DFT results

clean AlN(10-10) surface, ordered monolayer of the carboxylic acid C7HF5O2 (R-COOH → RCOO* + H*, R = pentafluorophenyl, H* on a surface anion), 4.32 molecules per nm², 2 per cell | rev-vdW-DF2 (remark: this kind of calculation missed its lab check; such changes were mostly too negative) | work function change upon coating (vacuum level shift, no band bending): 0.37 eV
clean RuAl(110) surface, ordered monolayer of C6H6O (R-OH → RO* + ½ H2, R = phenyl), 3.19 molecules per nm², 2 per cell | optB88-vdW on rev-vdW-DF2 geometries (remark: this kind of calculation missed its lab check; r2SCAN+rVV10's magnetism here may be an artefact; such changes were mostly too negative; noisy by about 0.05 eV; a ring has leant over, and binds through its carbons) | change in work function after coating (Δφ): -1.23 eV
bare tetragonal SrTiO3(001), SrO-ended, ordered monolayer of the phosphonic acid C18H39O3P (R-PO(OH)2 → RPO3H* + H*, R = octadecyl, H* on a surface anion), 2.2 molecules per nm², 2 per cell | r2SCAN+rVV10 on rev-vdW-DF2 geometries (remark: this kind of calculation missed its lab check; such changes were mostly too negative; protons moved, so the layer isn't quite the equation's product; includes a rearrangement of the surface) | work function change upon coating (vacuum level shift, no band bending): 2.10 eV
bare Cu(110), ordered monolayer of the thiol C12H26S (R-SH → RS* + ½ H2, R = dodecyl), 3.72 molecules per nm², 1 per cell | r2SCAN+rVV10 on rev-vdW-DF2 geometries (remark: this kind of calculation missed its lab check; without the metal adatoms that real thiolates bind; such changes were mostly too negative; a thicker slab binds a little more weakly) | change in work function after coating (Δφ): -0.76 eV
adsorbate-free rutile-type SnO2(110), ordered monolayer of the thiol C11H24OS (R-SH → RS* + H*, R = 11-hydroxyundecyl, H* on a surface anion), 3.11 molecules per nm², 2 per cell | BEEF-vdW on rev-vdW-DF2 geometries (remark: this kind of calculation missed its lab check; sensitive to the slab's thickness; such changes were mostly too negative) | work function change upon coating (vacuum level shift, no band bending): -1.41 eV
clean TiN(100) surface, ordered monolayer of the carboxylic acid C8H8O2 (R-COOH → RCOO* + ½ H2, R = benzyl), 4.48 molecules per nm², 2 per cell | optB88-vdW on rev-vdW-DF2 geometries (remark: this kind of calculation missed its lab check; such changes were mostly too negative; noisy by about 0.05 eV) | change in work function after coating (Δφ): 0.32 eV